HSE06 ΔSCF on r2SCAN+rVV10 geometries gives an F atom (bonded to Hf of the surface) of intact adsorbed ClF3 on fluorinated monoclinic HfO2(-111), with 18.3 F per nm² (coverage 0.76 per nm²) (remark: not checked against measurements; the surface is metastable, as it has a lower form; partly dissociated, with a bond stretched by over 18%; a bond of the surface opens) an EB(F 1s) − EB(F 1s of gaseous ClF3, site bonded to Cl at 1.71 Å) of -0.62 eV.
HSE06 ΔSCF on r2SCAN geometries gives a complex of a Sr-for-Zr substitution and interstitial F in monoclinic zirconium dioxide (P2_1/c, monoclinic) (charge -3, atom: F with 3 Zr at 2.23 to 2.80 Å, 8 O at 2.39 to 2.85 Å and 1 Sr at 2.49 Å, part of the defect) (remark: such values missed their lab check, which had only other elements) a F 1s core-level binding energy shift relative to substitutional F on the O site in charge state +1 of -2.27 eV.